[rev-vdW-DF2 on r²SCAN+rVV10 geometries] TiO2 in non-crystalline form, reaction Ti-O + H2S → Ti-SH + H-O of one molecule with one Ti-O bond, at one 1.88 Å bond picked for a low transition state, with the attacked Ti bonded to 6 O, and the leaving O to 3 Ti at angles of 94° and 131° to the bond (remark: the same calculation in r2SCAN+rVV10 missed its lab check on reaction energies; a learned potential made the glass; other bonds change too; the search is unsure in glasses with a metal; the attacked bond doesn't fully break; includes a lasting rearrangement of the glass): reaction energy relative to the gas-phase molecule and the pristine glass (negative = exothermic) = 0.42 eV
[RPBE//rev-vdW-DF2] the reaction SiH3N(CH3)2* → N(CH3)2* + SiH3* on Si-terminated tetragonal MoSi2(112) precovered with 6.5 Br per nm², 1.24 nm² cell (remark: the surface itself rearranges; the layer rearranges into a higher form than its reference, and a lower one may exist; the layer has a lower arrangement that the search missed; the barrier may be too high, as the path starts above the reactants' lowest state; the reactant is unbound in this method, so this means little): E_TS − E_IS, with the adsorbed reactant as initial state = 2.03 eV